First-principles data

Compound	System	Method	Remark	Result
am-SiO2 with 4.1 F per nm² of surface	ligand transfer F* + AlCl(CH3)2 → Cl* + AlF(CH3)2, which hands Cl to a top Si atom (originally bonded to 3 O and 1 F), 1.45 nm² cell	transition-state theory on ωB97M-V//r2SCAN+rVV10 with a CCSD(T) cluster correction	r2SCAN+rVV10 missed its lab check on barriers; a higher saddle may lie on the way; one patch of a glass that a learned potential made; the products lie above the transition state	lg(r/s⁻¹) per free surface site at 150 °C, starting from the gas at a pressure of 1 Torr -5.5; lg(r/s⁻¹) per free surface site at 250 °C, starting from the gas at a pressure of 1 Torr -4.5; lg(r/s⁻¹) per free surface site at 350 °C, starting from the gas at a pressure of 1 Torr -3.7; log10 of the kinetic constant in s⁻¹ for the adsorbed molecule passing over the barrier at 150 °C -2.0; log10 of the kinetic constant in s⁻¹ for the adsorbed molecule passing over the barrier at 250 °C 0.7; log10 of the kinetic constant in s⁻¹ for the adsorbed molecule passing over the barrier at 350 °C 2.5
amorphous InGaZnO4 of low density (5.24 g/cm³)	Zn atom (bonded to 4 O; 2.61 Å from the defect) at interstitial H (charge -1; as H on metal; nearest metals Zn at 1.6 Å, Zn at 2.6 Å, Ga at 2.7 Å, Zn at 3.1 Å and In at 3.1 Å)	LAK on r2SCAN geometries	such values missed their lab check; a learned potential made the glass; usually not the lowest form at this charge; the sign means little, as η is near 1	electric quadrupole interaction constant C_Q(⁶⁷Zn) 17.6 MHz